DFT results

Formula	Symmetry	Method	Remark	Result
HP3-silicon disulfide	-	r2SCAN+rVV10	-	smallest principal effective mass of holes 1.28 m_0; largest principal effective mass of holes 1.31 m_0; energy separation between the VBM and the opposite-spin valence band edge 0.00 eV; splitting between the top two valence bands at the VBM 0.64 eV
SnCuLa3Se7	P63, hexagonal	r2SCAN+rVV10	-	smallest principal effective mass of holes 1.01 m_0; largest principal effective mass of holes 4.14 m_0; energy separation between the VBM and the opposite-spin valence band edge 0.00 eV; splitting between the top two valence bands at the VBM 0.15 eV
rock-salt magnesium oxide	-	r2SCAN+rVV10	-	smallest principal effective mass of holes 2.22 m_0; largest principal effective mass of holes 2.22 m_0; energy separation between the VBM and the opposite-spin valence band edge 0.00 eV; splitting between the top two valence bands at the VBM 0.00 eV
LiGaSe2 (LGSe)	P41212, tetragonal	r2SCAN+rVV10	-	smallest principal effective mass of holes 0.78 m_0; largest principal effective mass of holes 1.56 m_0; energy separation between the VBM and the opposite-spin valence band edge 0.00 eV; splitting between the top two valence bands at the VBM 0.12 eV
Ba2SiS4 (barium thiosilicate)	P21/m, monoclinic	r2SCAN+rVV10	-	smallest principal effective mass of holes 0.33 m_0; largest principal effective mass of holes 42.92 m_0; energy separation between the VBM and the opposite-spin valence band edge 0.00 eV; splitting between the top two valence bands at the VBM 0.23 eV
Ga2S3	P-3c1	r2SCAN+rVV10	-	smallest principal effective mass of holes 1.09 m_0; largest principal effective mass of holes 11.17 m_0; energy separation between the VBM and the opposite-spin valence band edge 0.00 eV; splitting between the top two valence bands at the VBM 0.07 eV
CdF2	P42/mnm	r2SCAN+rVV10	-	smallest principal effective mass of holes 2.12 m_0; largest principal effective mass of holes 3.26 m_0; energy separation between the VBM and the opposite-spin valence band edge 0.00 eV; splitting between the top two valence bands at the VBM 0.36 eV
V16GaMg30CuO72	P3, trigonal	DFT-r2SCAN	or more	smallest principal effective mass of holes 50.00 m_0; largest principal effective mass of holes 50 m_0
FeNi23Zn6O30	Cm, monoclinic	r2SCAN+U	or more	smallest principal effective mass of holes 50.00 m_0; largest principal effective mass of holes 50 m_0
SnAg2F6	P-31m, trigonal	r2SCAN+rVV10	-	smallest principal effective mass of holes 3.33 m_0; largest principal effective mass of holes 7.22 m_0; energy separation between the VBM and the opposite-spin valence band edge 0.00 eV; splitting between the top two valence bands at the VBM 0.00 eV
K2GeSe3	P21/c	r2SCAN+rVV10	-	smallest principal effective mass of holes 0.90 m_0; largest principal effective mass of holes 24.64 m_0; energy separation between the VBM and the opposite-spin valence band edge 0.00 eV; splitting between the top two valence bands at the VBM 0.11 eV
ordered Ge0.5Si0.5Se2	I-4, tetragonal	r2SCAN+rVV10	-	smallest principal effective mass of holes 1.02 m_0; largest principal effective mass of holes 1.10 m_0; energy separation between the VBM and the opposite-spin valence band edge 0.00 eV; splitting between the top two valence bands at the VBM 0.34 eV